* Cu at the Σ19 (116)[1-10] symmetric tilt grain boundary in bcc Mo, one solute atom per 0.61 nm²: DFT (r2SCAN) (remark: only its sign was checked against measurements) solute-induced change in the work of separation per solute atom in the Rice-Wang model, lowest-energy site on either fracture surface (negative = embrittling) -0.43 eV, change in work of separation per unit area (solute at its most stable site on either fracture surface) -0.11 J/m^2
* manganese impurity at the CSL Σ9 (114)[1-10] symmetric tilt boundary in fcc copper, 1.08 nm² per solute atom: RPBE (remark: only its sign in r2SCAN was checked against measurements) effect of solute on work of separation, per solute atom, Rice-Wang (positive = cohesion-enhancing, negative = embrittling), without solute rearrangement to other surface sites 0.16 eV